Computed values

Ba2PdZn (#160) by r²SCAN+rVV10 → shear modulus μ 7.0 GPa, Young's modulus 18.7 GPa, lateral contraction ratio ν 0.34, calculated density 5.00 g/cc, bulk modulus 18.2 GPa, A^U 2.5
Ba2NdBiO6 (C2/m) by r2SCAN → shear modulus μ 50.1 GPa, Young's modulus 132 GPa, lateral contraction ratio ν 0.32, calculated density 7.19 g/cc, bulk modulus 120 GPa, A^U 0.64
RbVO2(SeO4)·3H2O (P21) by r2SCAN → electron effective mass for density of states calculations 7.4 mₑ, NC (300 K) 5.1e+20 cm⁻³, energy separation to the next conduction band 0.00 eV, hole effective mass 45 mₑ, m*_DOS,h 20 mₑ, VB effective density of states at 300 K 2.3e+21 cm⁻³
C17H15NS (#4) by r²SCAN+rVV10 → ΔHf 0.00 eV atom⁻¹